Simulation summary

aqueous conversion of [Fe(C4H4O6)(OH)(H2O)3]⁻ (distorted trigonal bipyramidal, quintet, ligand bound by 1 carboxyl O, protonated at alcohol O ×2) to [Fe(C4H3O6)(H2O)3]⁻ (octahedral, quintet, ligand bound by 1 alcohol O, 1 alcohol OH and 1 carboxyl O, protonated at coordinated alcohol O), balanced by liquid water; ligand, in any protonation state: L-tartrate | PBE0-D3(BJ)/SMD//B3LYP-D4 with no outer waters (remark: not checked against measurements) | standard free energy change ΔG° at 25 °C: 7.9 kJ/mol
Mg on Ga's site with added H near the interface of Si3N4 on the polar faces of Al0.25Ga0.75N, 3.1 Å into the Al0.25Ga0.75N from interface 1, the metal face, (0001), of Al0.25Ga0.75N against Si3N4 | DFT (r2SCAN) (remark: one site in one model; shallow levels aren't counted; its depth differs with its charge) | equilibrium defect charge state across the full band gap of Al$_{0.25}$Ga$_{0.75}$N: 0.00 e
reaction CH3C(CH2)CH2* → tmm* + H* on Al/Ru-terminated RuAl(110), tmm: trimethylenemethane | harmonic transition-state theory on rev-vdW-DF2 (remark: this method missed its lab check on barriers; a stray imaginary mode, so a lower structure may lie near) | base-10 logarithm of the forward reaction rate constant in s⁻¹ at 200 °C: 8.0 | base-10 logarithm of the forward reaction rate constant in s⁻¹ at 300 °C: 9.0 | base-10 logarithm of the forward reaction rate constant in s⁻¹ at 400 °C: 9.7 | log10 of the reverse rate coefficient in s⁻¹ per surface site at 300 °C, for unit coverages of the reacting species: 7.4
amorphous multicomponent oxide with In, Ga and Zn cations in a mole ratio of 1:1:2, O atom (bonded to 1 In and 2 Zn; 3.25 Å from the defect) at an O vacancy (charge 0; the missing O was bonded to 1 In, 1 Ga and 2 Zn; nearest metals Zn at 1.8 Å, In at 1.9 Å, Zn at 1.9 Å, Ga at 2.5 Å and Zn at 3.4 Å) | HSE06 on r²SCAN geometries (remark: such values missed their lab check; a learned potential made the glass) | ¹⁷O C_Q: 4.64 MHz
bare Cu(111), C atom (bonded to 3 H and C; one of 3 alike) of intact adsorbed tBuOH, coverage 1.14 per nm² | r²SCAN ΔSCF on r²SCAN+rVV10 geometries (remark: not checked against measurements; the hole is probably overscreened in this small cell) | core-level C 1s binding-energy shift (relative to C bonded to 3 H and C in gaseous tBuOH, after adding the adsorbate-free surface's work function): -0.74 eV | final-state (screening) part of the C 1s shift (relative to C bonded to 3 H and C in gaseous tBuOH, after adding the adsorbate-free surface's work function): -1.96 eV
β-Si$_{3}$N$_{4}$(0001) covered with NH$_{2}$ (6.0 nm⁻²) and NH (6.0 nm⁻²), band of the N-H stretch of hydrogen-bonded NH2 bonded to Si (the higher in wavenumber of 2 such; one mode per cell) at the reacting site before the step N-Hf(NH2)(NMe2)2* + NH3 → N-Hf(NH2)2(NMe2)* + HNMe2 (earlier: Hf(NMe2)4 binds at N-H and loses NMe2 as HNMe2, then NH3 replaces the grafted group's NMe2 with NH2, releasing HNMe2), lateral cell size 1.5 nm² | r²SCAN+rVV10 (remark: such values missed their lab check in r2SCAN+rVV10) | wave number (harmonic): 3553 cm^-1 | harmonic wavenumber ν̃ of the deuterated analogue (D instead of H): 2607 cm^-1
bare Au(111), etch step HCl(g) → Cl (on 3 Au) + H (on 1 Au) (HCl breaking its H-Cl bond), 1.16 nm² cell | RPBE//r²SCAN+rVV10 (remark: not checked against measurements) | intrinsic activation energy (relative to the adsorbed reactant): 0.87 eV | relative energy of the transition state, with the separated reactants as zero: 0.99 eV | E$_{a}$,rev: 0.17 eV | effective activation energy E$_{a}$,eff (largest uphill climb from any state to a later one): 0.99 eV
surface reaction SiH$_{3}$CH$_{3}$(a) → CH$_{3}$(a) + SiH$_{3}$(a) on Si-terminated NbSi$_{2}$(10-12) with Cl preadsorbed at 9.1 atoms nm⁻², simulation cell of 1.53 nm² in the surface plane | RPBE//rev-vdW-DF2 (remark: the layer has a lower arrangement that the search missed; the surface itself rearranges; the layer rearranges into a lower form than its reference; the search may have missed a lower arrangement of the layer; may include a further rebuilding of the surface; the clean surface was searched harder than the layer; only an estimate, as no saddle converged; it binds differently on the clean surface) | change in transition-state energy from the clean surface, with both energies relative to the gas: 1.05 eV